{"compound": "monoclinic WAlO₄", "space_group": "C2/m", "system": "-1% equibiaxial strain in (001)", "method": "DFT-PBEsol", "energy relative to the unstrained structure [meV/atom]": 2.504, "⟨σ_∥⟩ (tension positive) [GPa]": -4.075}
{"compound": "cubic Ir₄Sn₃Pb₅", "space_group": "P4̄3m", "method": "DFT (LDA)", "maximum phonon frequency at Γ (simulation cell) [1/cm]": 162.9, "ΔH_mix relative to IrSn₂ (Fm3̄m) and IrPb₂ (Fm3̄m) [meV/atom]": 17.75}